Computed values

crystal, space group, case, method, computed E_gap [eV], experimental value
ordered Ge₂.₅Si₀.₅N₄, I4̄, biaxially strained by -1.5% in the (001) plane, HSE06@PBE, 3.59, -
HfSnS₄, P2/m, biaxially strained by +3% in the (100) plane, optB88-vdW, 0.00, -
SnSi4C3Ge2, R3m, at 8 GPa, r2SCAN, 0.00, -
Ag₂TaSbO₆, R3̄, shear strain of +1.8% between the [11̄00] and [0001] directions, HSE06@PBE, 3.39, -
CsPbBr₂Cl, P4/mmm, biaxially strained by +1.6% in the (100) plane, GW (G0W0 from LDA), 2.84, unstrained CsPbBr2Cl (phase not stated): band gap = 2.57 eV (polycrystal)
Sc₂AgTiN₄, P6̄m2, biaxially strained by -1.5% in the (0001) plane, PBE, 0.00, -
ScCdInC₂, P4̄m2, -, TPSS, 0.00, -
TiO2, P42/nmc, -, vdW-DF-cx, 2.39, TiO2 (phase not stated): band gap = 3.0 eV (298 K)
Be₂YN₂Cl, P6̄m2, biaxially strained by +0.8% in the (0001) plane, PBEsol, 1.14, -
rock-salt caesium bromide, Fm3̄m, -, LDA, 4.23, CsBr (Pm-3m): band gap = 7.18 eV
2H-SnS2, P-3m1, at 3 GPa, HSE06, 1.57, "SnS2 (hexagonal, P-3m1) at ambient pressure: band gap = 2.3 eV"
Al₂InGaO₆, P6̄m2, -, PBE, 1.86, -